LDA run on ordered Ga2.5Al0.5N2P (R3), iron incorporated on the gallium sublattice (Fe_Ga) (next to 4 N), 1 of 10 replaced finished: net spin magnetisation per cell = 4.959 μ_B, max. atomic spin moment m_s = 3.626 μ_B
CAM-B3LYP run on In3Ga4AsSb6 (Cm), neutral gallium vacancy (V_Ga) (site 3 of 4), supercell of 42 atoms (remark: doubtful) finished: net spin magnetisation per cell = 0.500 μ_B, max. atomic spin moment m_s = 0.072 μ_B
B3PW91 run on ordered In0.875Al0.125N (P3m1), neutral indium vacancy (V_In) (site 3 of 7), supercell of 48 atoms finished: net spin magnetisation per cell = 3 μ_B, max. atomic spin moment m_s = 0.578 μ_B
optPBE-vdW run on MgV2O6 (magnesium metavanadate) (C2/m), neutral interstitial magnesium (Mg_i), supercell of 27 atoms finished: net spin magnetisation per cell = 1.998 μ_B, max. atomic spin moment m_s = 0.799 μ_B
r2SCAN+rVV10 run on KTcCl3 (Cc), neutral interstitial technetium (Tc_i), supercell of 40 atoms finished: net spin magnetisation per cell = 1 μ_B, max. atomic spin moment m_s = 0.819 μ_B
PBEsol run on KH2CoPO5 (Pmn21), neutral P-on-Co antisite, 40-atom cell finished: net spin magnetisation per cell = 8 μ_B, max. atomic spin moment m_s = 2.315 μ_B
PBEsol run on AuAgC4N4 (P2/c), selenium incorporated on the nitrogen sublattice (Se_N) (site 2 of 2), 1 of 16 replaced finished: net spin magnetisation per cell = 1 μ_B, max. atomic spin moment m_s = 0.197 μ_B
r2SCAN run on Mg3Nb6O11 (P-3m1), Cu substituting for Mg (4-fold site), 1 in 6 (remark: doubtful) finished: net spin magnetisation per cell = 0.352 μ_B, max. atomic spin moment m_s = 0.104 μ_B
HLE16 run on delafossite CuAlO2 (R-3m), Pd substituting for Al, 1 in 13 finished: net spin magnetisation per cell = 1.001 μ_B, max. atomic spin moment m_s = 0.549 μ_B
TM run on SrSiO3 (Pm-3m), In substituting for Sr, 1 in 8 finished: net spin magnetisation per cell = 0.999 μ_B, max. atomic spin moment m_s = 0.524 μ_B
r2SCAN+rVV10 run on La2FeAlO6 (I4/m), cadmium incorporated on the iron sublattice (Cd_Fe), 1 of 4 replaced (remark: not the ground state) finished: net spin magnetisation per cell = 14 μ_B, max. atomic spin moment m_s = 4.001 μ_B
N12 run on ZnV2O4 (R3m), neutral Zn vacancy (4-fold site), 28-atom cell (remark: doubtful: the run may have ended in a false, metastable or unconverged electronic or spin state) finished: net spin magnetisation per cell = 12.04 μ_B, max. atomic spin moment m_s = 1.698 μ_B
r2SCAN run on Mg2GaSbN4 (Pmn2_1), cobalt incorporated on the gallium sublattice (Co_Ga), 1 of 4 replaced finished: net spin magnetisation per cell = 4 μ_B, max. atomic spin moment m_s = 2.736 μ_B
AM05 run on Na3InCl6 (R-3), selenium incorporated on the chlorine sublattice (Se_Cl), 1 of 18 replaced finished: net spin magnetisation per cell = 1 μ_B, max. atomic spin moment m_s = 0.514 μ_B
LDA run on CsSrBr3 (R-3), neutral Br vacancy, 30-atom cell (remark: doubtful: a missing or small moment may come from starting with too little spin, or none) finished: net spin magnetisation per cell = 0.000 μ_B, max. atomic spin moment m_s = 0.000 μ_B
HSE06 run on ordered Cd0.5Hg0.5Se0.5Te0.5 (P3m1), chlorine incorporated on the selenium sublattice (Cl_Se) (site 1 of 3), 1 of 9 replaced (remark: doubtful) finished: net spin magnetisation per cell = 0.000 μ_B, max. atomic spin moment m_s = 0.000 μ_B
HSE06 run on Ca6RuO8 (I4/mmm), neutral hydrogen interstitial defect (H_i), supercell of 30 atoms finished: net spin magnetisation per cell = 3 μ_B, max. atomic spin moment m_s = 1.399 μ_B
PBEsol run on zircon scandium vanadate, hafnium incorporated on the vanadium sublattice (Hf_V), 1 of 8 replaced finished: net spin magnetisation per cell = 0.936 μ_B, max. atomic spin moment m_s = 0.094 μ_B
rMS-RPBEl run on Hg2Mo2O7 (P-1), silver incorporated on the mercury sublattice (Ag_Hg) (site 2 of 2), 1 of 8 replaced finished: net spin magnetisation per cell = 1 μ_B, max. atomic spin moment m_s = 0.219 μ_B
N12 run on ordered Hf0.5Ti0.5S2 (P2_1/m), neutral sulfur vacancy (V_S) (next to 3 Ti), supercell of 36 atoms (remark: doubtful: the moment doesn't fit the electron count, so bands are partly filled on this k-mesh) finished: net spin magnetisation per cell = 0.832 μ_B, max. atomic spin moment m_s = 0.408 μ_B
SCAN+rVV10 run on ordered Cd0.5Hg0.5S0.625Te0.375 (Pm), bismuth incorporated on the tellurium sublattice (Bi_Te) (site 1 of 3), 1 of 6 replaced (remark: doubtful: the moment doesn't fit the electron count, so bands are partly filled on this k-mesh) finished: net spin magnetisation per cell = 0.651 μ_B, max. atomic spin moment m_s = 0.116 μ_B
rVV10 run on CuSiO3 (copper metasilicate) (Pmma), scandium incorporated on the copper sublattice (Sc_Cu), 25% Sc doping (remark: not the ground state; doubtful: the moment doesn't fit the electron count, so bands are partly filled on this k-mesh) finished: net spin magnetisation per cell = 1.133 μ_B, max. atomic spin moment m_s = 0.601 μ_B
PBEsol run on ordered In0.125Al0.875P0.25As0.75 (Pm), cadmium incorporated on the aluminum sublattice (Cd_Al) (site 6 of 7), 1 of 14 replaced (remark: doubtful: the moment doesn't fit the electron count, so bands are partly filled on this k-mesh) finished: net spin magnetisation per cell = 0.555 μ_B, max. atomic spin moment m_s = 0.078 μ_B
r2SCAN+rVV10 run on Sn2GeSi3N8 (Cm), C substituting for N (site 1 of 6), 1 in 16 finished: net spin magnetisation per cell = 1 μ_B, max. atomic spin moment m_s = 0.295 μ_B